SevenNet-l3i5 (machine-learned potential) gives UPdZn4 (F-43m) an E_f of -0.05 eV atom⁻¹.
r²SCAN gives MgRhNiIn (F-43m) an E_f of -0.39 eV atom⁻¹.
r²SCAN predicts that monoclinic K2Cd2STeSe (No. 8) (remark: doubtful: it includes the strain energy of another functional's geometry) has an E_f of -1.02 eV atom⁻¹.
r2SCAN+D3(BJ) gives TiZr2S5Se (Cm) an E_f of -1.71 eV atom⁻¹.
r2SCAN+D3(BJ) gives triclinic C20H28S4 (No. 2) (remark: doubtful: the cell isn't fully relaxed) an E_f of -0.11 eV atom⁻¹.
r²SCAN gives rhombohedral Hf2Se3 (No. 148) an E_f of -1.44 eV atom⁻¹.
vdW-DF3-opt1 predicts that tetragonal Ru2CuAl3 (No. 123) has an E_f of -0.57 eV atom⁻¹.
r²SCAN predicts that triclinic NbMoWPt2Si6 (No. 1) (P1 ordered phase, 0% dissimilar pairs) has an E_f of -0.28 eV atom⁻¹.
r²SCAN gives In3AlN2Sb2 (Amm2) an E_f of 0.07 eV atom⁻¹.
PET-OMat-S (machine-learned potential) gives orthorhombic TaTi3C2V2 (No. 25) an E_f of 0.15 eV atom⁻¹.
PET-OMat-S+D3(BJ) (machine-learned potential) gives LiVRhTl (F-43m) an E_f of -0.05 eV atom⁻¹.
r²SCAN predicts that tetragonal Au2CuIn (No. 119) has an E_f of -0.11 eV atom⁻¹.
OFR2 gives monoclinic Bi4As3Se (No. 6) an E_f of -0.07 eV atom⁻¹.
MS2 predicts that TiC (Cmmm) (remark: doubtful: it includes the strain energy of another functional's geometry) has an E_f of -0.14 eV atom⁻¹. As measured, TiC (NaCl type, Fm-3m) has a formation enthalpy of -184.6 kJ/mol, or -0.9566 eV/atom (293 K).
GGA-PBEsol gives RuNi2Ga (P4/mmm) an E_f of -0.13 eV atom⁻¹.
DFT-LDA gives monoclinic CBr3F3Ge (No. 12) an E_f of -1.33 eV atom⁻¹.
SevenNet-0 (machine-learned potential) gives MgPd5Al4 (P4/mmm) an E_f of -0.88 eV atom⁻¹.
DFT-LDA gives tetragonal Pb4SnS3Se2 (No. 139) an E_f of -0.54 eV atom⁻¹.
MS1 predicts that trigonal V3WTi2C6 (No. 164) (remark: doubtful: it includes the strain energy of another functional's geometry) has an E_f of -0.47 eV atom⁻¹.
HSE06+D3(BJ) gives triclinic C20H10N4Se2 (No. 2) (remark: doubtful: it includes the strain energy of another functional's geometry) an E_f of 0.13 eV atom⁻¹.
MACE-MPA-0 (machine-learned potential) predicts that rhombohedral Al3NO7 (No. 160) has an E_f of -2.14 eV atom⁻¹.
DFT-LDA gives Sc2Rh6B (Fm-3m) (remark: doubtful: it includes the strain energy of another functional's geometry) an E_f of -0.76 eV atom⁻¹.
r²SCAN gives hexagonal NbNi2 (No. 194) an E_f of -0.18 eV atom⁻¹.
GGA-PBEsol gives orthorhombic Zr2Ag2Mg3Sn (No. 69) an E_f of -0.18 eV atom⁻¹.